Calculated properties

[r2SCAN+rVV10] LiRh4In5 (C2/m): magnetization M = 0.00 μB per atom
[r2SCAN+rVV10] LiIr2Te4 (P-3m1): magnetization M = 0.00 μB per atom